Computed values

formula & case & functional & remark & fraction of the mode's kinetic energy on one N atom 1.78 Å from the defect Si atom & fractional contribution of the defect's silicon atom to the kinetic energy of the mode & kinetic energy distribution (KED) fraction for the more strongly contributing of 2 N atoms located 1.79 Å from the defect Si & fraction of the mode's kinetic energy on an N atom 1.79 Å from the defect's Si (smaller fraction of 2 such atoms) & fraction of the mode's kinetic energy on one N atom 1.74 Å from the defect Si atom \\
\hline
alpha-GaN & silicon-zinc pair (SiGa–ZnGa), charge 0, C1 symmetry, local vibrational mode: the 3rd highest of 8, mainly a stretch of N-Si & r2SCAN & may lie within the host's longitudinal optical band & 0.55 & 0.12 & 0.11 & 0.03 & 0.02 \\